Computed values

Within PET-OMat-S (machine-learned potential), a (001)-oriented SrCuSn2 surface (space group Cmcm, orthorhombic) (film thickness 4.5 Å) is found to have a surface energy σ of 0.63 J/m².

Within r2SCAN+D3(BJ)-ATM, a (101)-oriented HfO2 surface (space group P42/nmc, tetragonal) (film thickness 14.6 Å) is found to have a surface energy σ of 1.49 J/m².

Within DFT-HSE06, a (11-20)-oriented RhCo3Ni2 surface (space group P3m1, trigonal) (film thickness 5.1 Å) (remark: doubtful: it includes the strain energy of another functional's geometry) is found to have a surface energy σ of 1.78 J/m².

Within DFT (LDA), a (100)-oriented Pd5Se surface (space group C2/m, monoclinic) (film thickness 11.5 Å) (remark: doubtful: it includes the strain energy of another functional's geometry) is found to have a surface energy σ of 1.71 J/m².

Within DFT-HSE06, a (010)-oriented Y2ScZr3N6 surface (space group C2/m, monoclinic) (film thickness 4.9 Å) (remark: doubtful: it includes the strain energy of another functional's geometry) is found to have a surface energy σ of 2.65 J/m².

a (11-20)-oriented YRh2PdGa4 surface (space group R-3m, rhombohedral) (film thickness 4.2 Å) was studied in DFT-PBEsol, where its surface energy σ equals 1.45 J/m².

a (10-11)-oriented Ag2CuAl2 surface (space group R-3m, rhombohedral) (film thickness 9.9 Å) was studied in DFT-HSE06 (remark: doubtful: it includes the strain energy of another functional's geometry), where its surface energy σ equals 0.99 J/m².

a (010)-oriented GeSiC surface (space group Cm, monoclinic) (film thickness 5.0 Å) was studied in DFT-HSE06 (remark: doubtful: it includes the strain energy of another functional's geometry), where its surface energy σ equals 1.43 J/m².

a (010)-oriented CsK2Cl3 surface (space group Immm, orthorhombic) (film thickness 9.8 Å) was studied in optPBE-vdW (remark: doubtful: it includes the strain energy of another functional's geometry), where its surface energy σ equals 0.19 J/m².

a (100)-oriented Zn2InAl2 surface (space group I4/mmm, tetragonal) (film thickness 9.9 Å) was studied in PET-OMat-S (machine-learned potential), where its surface energy σ equals 0.71 J/m².

a (110)-oriented Ag2Cu3 surface (space group P4/mmm, tetragonal) (film thickness 7.9 Å) was studied in WC (remark: doubtful: it includes the strain energy of another functional's geometry), where its surface energy σ equals 1.48 J/m².

a (10-11)-oriented LaC8 surface (space group P6/mmm, hexagonal) (film thickness 9.5 Å) was studied in DFT-PBEsol, where its surface energy σ equals 1.75 J/m².

a (11-20)-oriented RbLaSe2 surface (space group R-3m, rhombohedral) (film thickness 17.6 Å) was studied in WC (remark: doubtful: it includes the strain energy of another functional's geometry), where its surface energy σ equals 0.56 J/m².

Within PET-OMat-S (machine-learned potential), a (001)-oriented LiBa2AlS4 surface (space group P21/m, monoclinic) (film thickness 15.6 Å) is found to have a surface energy σ of 0.44 J/m².

a (0001)-oriented Rh3Pt surface (space group P63/mmc, hexagonal) (film thickness 6.6 Å) was studied in rev-vdW-DF2 (remark: doubtful: it includes the strain energy of another functional's geometry), where its surface energy σ equals 2.19 J/m².

a (100)-oriented Ti2WGe2 surface (space group P4/mbm, tetragonal) (film thickness 13.2 Å) was studied in DFT-HSE06 (remark: doubtful: it includes the strain energy of another functional's geometry), where its surface energy σ equals 2.45 J/m².

Within r2SCAN+rVV10, the (001) surface of Pt3AgCu8 (space group C2/m) (19.2 Å film) (remark: doubtful: the cells may differ in a second way, such as a distortion that only some of them made, so their differences needn't come from the stated change) is found to have a surface energy σ of 1.97 J/m².

Within r2SCAN+SOC, the (110) surface of HfZrAg2 (space group P4mm) (9.7 Å film) (remark: doubtful: it includes the strain energy of another functional's geometry) is found to have a surface energy σ of 1.68 J/m².

Within DFT-PBEsol, the (001) surface of Ti3Cu2Al4 (space group C2/m) (13.5 Å film) is found to have a surface energy σ of 1.82 J/m².

Within PET-MAD-S 1.6 (machine-learned potential), the (11-20) surface of BaSrRhGe (space group R3m) (4.3 Å film) is found to have a surface energy σ of 0.60 J/m².

a (100)-oriented SrMgPt2Sn surface (space group I-4m2, tetragonal) (film thickness 8.7 Å) was studied in DFT (LDA) (remark: doubtful: it includes the strain energy of another functional's geometry), where its surface energy σ equals 1.11 J/m².

The (110) surface of Fe2PtPd (space group P4/mmm) (5.7 Å film) was studied in PET-OMat-S (machine-learned potential), where its surface energy σ equals 2.02 J/m².

The (110) surface of NbCoNiAl (space group F-43m) (4.2 Å film) was studied in DFT-r2SCAN, where its surface energy σ equals 2.18 J/m².

Within DFT-r2SCAN, a (10-10)-oriented Mn2Ge surface (space group P-62m, hexagonal) (film thickness 16.7 Å) is found to have a surface energy σ of 1.59 J/m².